Relaxed structures from a DFT study of Ga on In's site at the In core of the 30° Shockley partial in InP (F-43m)

They can include metastable forms and reference structures, such as a clean host or a free molecule. Learned potentials proposed many of the starting structures, and made any amorphous part.

The defect in the perfect supercell (GaIn287P288, charge -2), relaxed in r2SCAN:
576
Lattice="21.7031 -20.4618 0 21.7031 20.4618 0 0 0 16.707" pbc="T T T"
P 21.703 -17.904 0
In 24.115 -17.05 -0.001
P 16.881 -14.497 0
P 24.117 -14.492 -0.001
In 19.292 -13.642 0
In 26.529 -13.638 0
P 12.057 -11.085 0
P 19.293 -11.084 0
P 26.534 -11.079 0
In 14.469 -10.232 0
In 21.705 -10.23 0
In 28.946 -10.225 -0.001
P 14.469 -7.673 0
P 21.707 -7.672 0.001
In 9.644 -6.821 0
In 16.881 -6.82 0.001
In 24.12 -6.82 0.001
P 9.645 -4.263 0
P 16.88 -4.262 0.001
P 24.115 -4.262 0.002
P 31.351 -4.264 0.002
P 38.579 -4.263 0.002
In 4.821 -3.41 0.001
In 12.056 -3.41 0
In 19.291 -3.408 0.001
In 26.527 -3.41 0.002
P 4.822 -0.852 0
P 12.056 -0.852 0
P 26.526 -0.852 0.002
P 40.992 -0.854 0.001
P 19.29 -0.849 0.002
In -0.003 0 -0.001
In 7.233 0.002 0
In 14.468 0.002 0.001
In 21.702 0.002 0.002
In 28.938 -0.001 0.002
In 36.17 -0.01 -0.001
P 36.171 2.549 0
P 7.234 2.56 0
P 14.468 2.56 0.001
P 21.702 2.56 0.002
P 28.938 2.557 0.002
In 9.645 3.414 0
In 16.878 3.416 0.002
In 24.114 3.411 0.002
In 31.351 3.404 0.002
In 38.582 3.406 0
P 9.647 5.973 0.001
P 16.878 5.974 0.002
P 24.113 5.969 0.002
P 31.35 5.963 0.001
In 12.057 6.826 0.001
In 19.29 6.823 0.002
In 26.525 6.82 0.002
In 33.761 6.818 0
P 12.056 9.383 0.003
P 19.289 9.381 0.002
P 26.524 9.378 0.001
In 21.701 10.231 0.001
In 28.937 10.229 0.001
P 21.697 12.789 0.001
P 28.935 12.788 0.001
In 24.109 13.641 0.001
P 24.112 16.199 0
In 19.288 17.05 0
In 20.498 -17.051 2.088
P 20.499 -14.493 2.088
P 27.732 -14.493 2.089
In 15.675 -13.643 2.088
In 22.911 -13.639 2.088
P 15.676 -11.085 2.088
P 22.913 -11.081 2.088
P 30.143 -11.083 2.09
In 10.851 -10.232 2.089
In 18.087 -10.231 2.089
In 25.325 -10.228 2.088
P 10.85 -7.674 2.089
P 18.088 -7.672 2.089
P 25.335 -7.67 2.086
P 32.556 -7.673 2.091
In 13.263 -6.821 2.089
In 20.5 -6.819 2.089
In 27.752 -6.821 2.08
In 34.964 -6.819 2.054
P 6.027 -4.264 2.089
P 13.262 -4.263 2.088
P 20.497 -4.261 2.09
P 27.735 -4.263 2.089
P 34.967 -4.264 2.092
In 8.438 -3.41 2.089
In 15.674 -3.409 2.09
In 22.909 -3.409 2.09
In 30.146 -3.412 2.091
In 37.377 -3.41 2.091
P 1.203 -0.853 2.088
P 8.439 -0.852 2.088
P 15.674 -0.851 2.09
P 22.908 -0.851 2.091
P 30.145 -0.855 2.089
P 37.377 -0.853 2.09
In 3.615 0 2.088
In 10.851 0.002 2.088
In 18.085 0.004 2.091
In 25.32 0.001 2.091
In 32.562 -0.019 2.081
In 39.788 0 2.09
P 32.558 2.543 2.086
P 3.616 2.558 2.088
P 10.851 2.56 2.088
P 18.084 2.563 2.091
P 25.32 2.559 2.091
P 39.789 2.558 2.089
In 6.028 3.411 2.089
In 13.262 3.415 2.089
In 20.496 3.413 2.091
In 27.732 3.41 2.091
In 34.967 3.405 2.088
P 13.261 5.973 2.089
P 20.495 5.971 2.091
P 27.731 5.968 2.09
P 34.967 5.964 2.088
In 8.44 6.822 2.09
In 15.666 6.843 2.081
In 22.907 6.822 2.09
In 30.144 6.817 2.09
P 15.658 9.406 2.071
P 22.906 9.38 2.09
P 30.143 9.376 2.09
In 10.851 10.232 2.092
In 18.077 10.238 2.086
In 25.318 10.231 2.09
P 18.054 12.795 2.071
P 25.315 12.789 2.09
In 20.474 13.641 2.081
In 27.728 13.64 2.09
P 20.492 16.199 2.089
In 22.905 17.05 2.088
P 21.703 -17.904 4.177
In 24.114 -17.051 4.176
P 16.882 -14.494 4.177
P 24.115 -14.493 4.177
In 19.293 -13.64 4.177
In 26.526 -13.64 4.178
P 12.058 -11.086 4.177
P 19.294 -11.082 4.177
P 26.527 -11.083 4.178
In 14.47 -10.232 4.177
In 21.706 -10.229 4.176
In 28.939 -10.23 4.178
P 14.47 -7.673 4.177
P 21.71 -7.671 4.176
P 28.942 -7.673 4.178
In 9.643 -6.822 4.178
In 16.882 -6.82 4.178
In 24.124 -6.82 4.175
In 31.352 -6.82 4.181
P 9.644 -4.263 4.177
P 16.88 -4.261 4.178
P 24.117 -4.262 4.178
P 31.35 -4.263 4.181
P 38.582 -4.262 4.179
In 4.82 -3.412 4.177
In 12.056 -3.41 4.177
In 19.292 -3.407 4.179
In 26.529 -3.411 4.178
In 33.761 -3.414 4.181
P 4.821 -0.853 4.176
P 12.056 -0.851 4.177
P 26.528 -0.853 4.178
P 33.762 -0.856 4.179
P 40.994 -0.852 4.178
P 19.29 -0.848 4.18
In -0.001 0 4.177
In 7.233 -0.001 4.177
In 14.467 0.003 4.178
In 21.703 0.002 4.179
In 28.94 -0.002 4.178
In 36.172 -0.001 4.179
P 7.233 2.558 4.177
P 14.467 2.562 4.177
P 21.702 2.56 4.18
P 28.939 2.556 4.178
P 36.173 2.557 4.178
In 9.645 3.411 4.177
In 16.876 3.423 4.176
In 24.114 3.411 4.18
In 31.353 3.402 4.175
In 38.584 3.41 4.178
P 9.645 5.968 4.178
P 16.871 5.983 4.172
P 24.113 5.969 4.179
P 31.351 5.961 4.177
In 12.055 6.823 4.179
In 19.286 6.826 4.177
In 26.525 6.82 4.179
In 33.761 6.818 4.176
P 12.056 9.38 4.18
P 19.283 9.385 4.175
P 26.523 9.378 4.179
In 14.465 10.239 4.176
In 21.696 10.234 4.176
In 28.936 10.228 4.179
P 14.459 12.796 4.161
P 21.686 12.792 4.171
P 28.934 12.787 4.179
In 16.872 13.642 4.175
In 24.102 13.64 4.175
P 24.11 16.198 4.177
In 19.289 17.052 4.178
In 20.498 -17.051 6.265
P 20.498 -14.493 6.266
P 27.731 -14.494 6.266
In 15.676 -13.641 6.266
In 22.91 -13.64 6.265
P 15.677 -11.083 6.265
P 22.91 -11.082 6.266
P 30.143 -11.084 6.267
In 10.852 -10.233 6.265
In 18.088 -10.23 6.266
In 25.322 -10.23 6.266
P 10.851 -7.675 6.265
P 18.091 -7.672 6.266
P 25.324 -7.672 6.267
P 32.556 -7.673 6.269
In 13.263 -6.821 6.265
In 20.504 -6.819 6.266
In 27.735 -6.82 6.267
In 34.967 -6.821 6.271
P 6.025 -4.264 6.266
P 13.262 -4.262 6.265
P 20.499 -4.261 6.266
P 27.733 -4.263 6.268
P 34.967 -4.264 6.27
In 8.437 -3.411 6.265
In 15.674 -3.408 6.266
In 22.911 -3.41 6.267
In 30.145 -3.411 6.269
In 37.377 -3.409 6.267
P 1.205 -0.852 6.265
P 8.438 -0.853 6.266
P 22.91 -0.852 6.267
P 30.145 -0.853 6.268
P 37.378 -0.852 6.267
P 15.673 -0.849 6.266
In 3.616 0 6.265
In 10.85 0 6.265
In 18.083 0.009 6.267
In 25.322 -0.001 6.268
In 32.557 -0.003 6.268
In 39.789 0.001 6.266
P 3.617 2.558 6.265
P 10.85 2.558 6.266
P 18.08 2.569 6.267
P 25.321 2.557 6.267
P 32.557 2.555 6.267
P 39.789 2.559 6.266
In 6.028 3.41 6.266
In 13.261 3.413 6.266
In 20.494 3.416 6.267
In 27.734 3.409 6.267
In 34.968 3.409 6.266
P 13.261 5.97 6.267
P 20.491 5.974 6.267
P 27.732 5.967 6.267
P 34.968 5.967 6.266
In 8.439 6.821 6.266
In 15.67 6.829 6.267
In 22.904 6.824 6.267
In 30.146 6.814 6.267
P 15.668 9.387 6.268
P 22.901 9.382 6.266
P 30.144 9.374 6.266
In 10.851 10.231 6.269
In 18.08 10.235 6.267
In 25.315 10.232 6.266
P 18.075 12.792 6.267
P 25.308 12.79 6.266
In 20.488 13.642 6.266
In 27.723 13.639 6.266
P 20.494 16.2 6.266
In 22.906 17.052 6.266
P 21.703 -17.904 8.354
In 24.114 -17.051 8.354
P 16.882 -14.493 8.354
P 24.115 -14.493 8.354
In 19.293 -13.64 8.354
In 26.526 -13.641 8.355
P 12.058 -11.086 8.354
P 19.294 -11.082 8.355
P 26.527 -11.083 8.355
In 14.47 -10.232 8.354
In 21.706 -10.229 8.355
In 28.939 -10.231 8.355
P 14.47 -7.673 8.353
P 21.71 -7.671 8.356
P 28.941 -7.673 8.356
In 9.643 -6.822 8.353
In 16.882 -6.82 8.354
In 24.124 -6.82 8.36
In 31.352 -6.821 8.359
P 9.644 -4.263 8.354
P 16.88 -4.261 8.354
P 24.117 -4.262 8.356
P 31.35 -4.263 8.357
P 38.582 -4.262 8.355
In 4.819 -3.412 8.355
In 12.056 -3.41 8.353
In 19.292 -3.407 8.354
In 26.529 -3.411 8.357
In 33.762 -3.413 8.36
P 4.821 -0.853 8.354
P 12.056 -0.851 8.354
P 26.528 -0.853 8.357
P 33.762 -0.856 8.358
P 40.994 -0.852 8.355
P 19.29 -0.848 8.354
In -0.001 0 8.354
In 7.233 -0.001 8.354
In 14.467 0.003 8.355
In 21.703 0.002 8.354
In 28.94 -0.002 8.357
In 36.173 -0.001 8.356
P 7.233 2.558 8.354
P 14.467 2.562 8.355
P 21.701 2.561 8.354
P 28.939 2.556 8.357
P 36.173 2.557 8.355
In 9.645 3.411 8.354
In 16.876 3.423 8.358
In 24.114 3.412 8.354
In 31.353 3.402 8.36
In 38.584 3.411 8.355
P 9.645 5.968 8.355
P 16.872 5.983 8.362
P 24.112 5.97 8.354
P 31.351 5.961 8.357
In 12.055 6.823 8.356
In 19.286 6.827 8.357
In 26.525 6.82 8.354
In 33.761 6.818 8.355
P 12.056 9.38 8.357
P 19.283 9.385 8.359
P 26.523 9.378 8.354
In 14.465 10.238 8.361
In 21.696 10.234 8.356
In 28.936 10.229 8.354
P 14.459 12.795 8.379
P 21.686 12.792 8.361
P 28.934 12.787 8.353
In 16.872 13.642 8.36
In 24.102 13.64 8.357
P 24.11 16.199 8.354
In 19.289 17.052 8.355
In 20.498 -17.051 10.442
P 20.499 -14.493 10.443
P 27.732 -14.493 10.443
In 15.675 -13.643 10.444
In 22.911 -13.639 10.443
P 15.676 -11.085 10.443
P 22.913 -11.081 10.443
P 30.143 -11.083 10.444
In 10.851 -10.232 10.442
In 18.087 -10.231 10.443
In 25.325 -10.228 10.445
P 10.85 -7.674 10.441
P 18.088 -7.672 10.443
P 25.336 -7.67 10.449
P 32.557 -7.674 10.447
In 13.263 -6.821 10.441
In 20.5 -6.819 10.443
P 6.027 -4.264 10.442
P 13.262 -4.263 10.442
P 20.497 -4.261 10.443
P 27.735 -4.263 10.447
P 34.968 -4.264 10.448
In 8.438 -3.41 10.442
In 15.674 -3.409 10.443
In 22.909 -3.409 10.444
In 30.146 -3.412 10.447
In 37.377 -3.41 10.444
P 1.203 -0.853 10.443
P 8.439 -0.852 10.443
P 15.674 -0.851 10.443
P 22.908 -0.851 10.443
P 30.145 -0.855 10.447
P 37.377 -0.853 10.444
In 3.615 0 10.442
In 10.851 0.002 10.442
In 18.084 0.004 10.443
In 25.32 0.001 10.444
In 39.788 0 10.443
P 32.558 2.542 10.449
P 3.616 2.558 10.442
P 10.851 2.56 10.443
P 18.084 2.563 10.443
P 25.32 2.558 10.443
P 39.789 2.558 10.443
In 6.028 3.411 10.443
In 13.262 3.415 10.444
In 20.496 3.413 10.443
In 27.732 3.41 10.444
In 34.967 3.405 10.445
P 13.261 5.974 10.445
P 20.495 5.971 10.443
P 27.731 5.968 10.443
P 34.967 5.964 10.443
In 8.44 6.822 10.443
In 22.907 6.822 10.443
In 30.144 6.818 10.443
P 22.905 9.38 10.443
P 30.143 9.376 10.443
In 10.851 10.232 10.445
In 18.076 10.238 10.448
In 25.318 10.231 10.443
P 25.315 12.789 10.442
In 27.728 13.64 10.442
P 20.492 16.199 10.444
In 22.904 17.05 10.443
In 27.753 -6.821 10.455
In 34.965 -6.82 10.487
In 32.562 -0.019 10.456
In 15.666 6.843 10.453
P 15.659 9.406 10.464
P 18.054 12.795 10.464
In 20.474 13.641 10.452
P 21.703 -17.904 12.531
In 24.115 -17.05 12.531
P 16.881 -14.498 12.532
P 24.117 -14.492 12.531
In 19.292 -13.642 12.531
In 26.529 -13.638 12.532
P 12.057 -11.085 12.53
P 19.293 -11.084 12.531
P 26.534 -11.079 12.533
In 14.469 -10.232 12.53
In 21.705 -10.23 12.531
In 28.946 -10.225 12.535
P 14.469 -7.673 12.53
P 21.707 -7.672 12.531
P 28.972 -7.668 12.545
In 9.644 -6.821 12.53
In 16.881 -6.82 12.531
In 24.12 -6.82 12.532
P 9.645 -4.263 12.53
P 16.88 -4.262 12.531
P 24.115 -4.262 12.532
P 31.351 -4.264 12.536
P 38.579 -4.263 12.532
In 4.821 -3.41 12.531
In 12.056 -3.41 12.53
In 19.291 -3.408 12.531
In 26.527 -3.41 12.533
P 4.822 -0.852 12.531
P 12.056 -0.852 12.53
P 26.526 -0.852 12.532
P 33.768 -0.887 12.546
P 40.992 -0.854 12.532
P 19.29 -0.849 12.531
In -0.003 0 12.531
In 7.233 0.001 12.531
In 14.468 0.002 12.531
In 21.702 0.002 12.532
In 28.938 -0.001 12.533
In 36.17 -0.01 12.535
P 36.171 2.549 12.533
P 7.234 2.56 12.531
P 14.468 2.56 12.531
P 21.702 2.56 12.531
P 28.938 2.557 12.532
In 9.645 3.414 12.532
In 16.878 3.416 12.531
In 24.114 3.411 12.532
In 31.351 3.404 12.533
In 38.582 3.406 12.533
P 9.646 5.972 12.532
P 16.877 5.975 12.532
P 24.113 5.969 12.531
P 31.35 5.963 12.532
In 12.057 6.826 12.534
In 19.29 6.824 12.532
In 26.525 6.82 12.532
In 33.761 6.818 12.531
P 12.056 9.383 12.534
P 19.289 9.381 12.532
P 26.524 9.378 12.531
In 21.7 10.232 12.532
In 28.937 10.229 12.531
P 21.696 12.789 12.532
P 28.935 12.788 12.531
In 24.109 13.641 12.531
P 24.112 16.199 12.531
In 19.287 17.051 12.533
In 31.393 -6.819 12.556
In 33.774 -3.453 12.557
In 14.453 10.271 12.558
In 16.837 13.644 12.557
P 14.394 12.842 12.658
In 20.492 -17.058 14.619
P 20.497 -14.498 14.619
P 27.743 -14.483 14.62
In 15.675 -13.643 14.619
In 22.908 -13.642 14.619
P 15.675 -11.085 14.619
P 22.911 -11.083 14.619
P 30.17 -11.058 14.621
In 10.851 -10.232 14.619
In 18.087 -10.231 14.62
In 25.323 -10.23 14.62
In 32.584 -10.191 14.622
P 10.851 -7.674 14.619
P 18.088 -7.673 14.62
P 25.329 -7.672 14.62
P 32.7 -7.621 14.623
In 13.263 -6.821 14.618
In 20.5 -6.819 14.62
In 27.742 -6.82 14.621
Ga 34.966 -6.82 14.624
P 34.965 -4.417 14.624
P 6.027 -4.263 14.619
P 13.262 -4.263 14.619
P 20.497 -4.261 14.62
P 27.733 -4.262 14.621
In 37.35 -3.451 14.621
In 8.439 -3.41 14.619
In 15.674 -3.409 14.62
In 22.909 -3.409 14.62
In 30.144 -3.411 14.622
P 1.206 -0.851 14.619
P 8.439 -0.852 14.619
P 15.674 -0.851 14.62
P 22.908 -0.851 14.62
P 30.143 -0.854 14.621
P 37.363 -0.886 14.621
In 3.618 0.003 14.619
In 10.851 0.001 14.619
In 18.085 0.004 14.62
In 25.32 0.001 14.621
In 32.558 -0.011 14.622
In 39.775 -0.018 14.62
P 32.557 2.548 14.621
P 39.783 2.544 14.62
P 3.621 2.562 14.619
P 10.851 2.56 14.619
P 18.084 2.562 14.62
P 25.32 2.558 14.62
In 6.032 3.419 14.62
In 13.262 3.413 14.62
In 20.496 3.412 14.62
In 27.732 3.41 14.621
In 34.966 3.406 14.62
P 13.262 5.971 14.62
P 20.496 5.97 14.62
P 27.731 5.968 14.62
P 34.967 5.964 14.619
In 8.452 6.841 14.62
In 15.672 6.827 14.621
In 22.908 6.821 14.62
In 30.144 6.817 14.62
P 15.672 9.384 14.622
P 22.907 9.379 14.62
P 30.143 9.376 14.62
In 18.084 10.233 14.621
In 25.319 10.231 14.62
P 18.08 12.789 14.621
P 25.316 12.789 14.619
In 20.491 13.642 14.621
In 27.729 13.64 14.62
P 20.495 16.2 14.62
In 22.907 17.053 14.619
P 14.393 12.842 16.59
P 28.971 -7.668 16.698
In 31.392 -6.819 16.689
In 33.774 -3.451 16.69
P 33.768 -0.886 16.699
In 14.452 10.272 16.685
In 16.837 13.643 16.685
